Simulation summary

chalcopyrite AgAlS₂ (I-42d), Pt_Al, substitution level 1/10 by DFT (PBEsol) => net μ_spin per cell 2.998 μB, maximum spin magnetic moment on a single atom 0.915 μB
ScAlO₃ perovskite, Co_Sc, substitution level 1/8 by DFT (PBEsol) => net μ_spin per cell 4 μB, maximum spin magnetic moment on a single atom 2.795 μB